DFT results

| formula | symmetry | system | method | strain energy [meV atom⁻¹] | tension-positive uniaxial stress [GPa] |
|---|---|---|---|---|---|
| MgSnO2 | Imma | +1.5% [010] uniaxial strain | SevenNet-l3i5+D3(BJ) (machine-learned potential) | 2.046 | 2.632 |